Simulation summary

| Formula | System | Method | Remark | Number of broken back bonds in the cell |
|---|---|---|---|---|
| fluorinated monoclinic HfO2(001), with 7.6 bridging F per nm², after replacing 2.8 O per nm² by 2 F each | 1.05 nm² cell | r2SCAN+rVV10 | a rebuilt layer, which a real surface needn't reach; the starting surface has a lower form | 2 |
| hydroxylated monoclinic ZrO2(-111), with 4.5 bridging OH per nm², after replacing 1.5 OH per nm² by Br | 1.33 nm² cell | r2SCAN+rVV10 | - | 0.0 |
| a rearranged form of amorphous Al2O3 with OH, after replacing 0.9 OH per nm² by Cl | 1.11 nm² cell | r2SCAN+rVV10 | one patch of a glass that a learned potential made | 0.0 |
| HF/GaN(10-10) (9.1 molecules nm⁻² adsorbed on the clean surface) | 0.99 nm² cell | r2SCAN+rVV10 | a rebuilt layer, which a real surface needn't reach | 3 |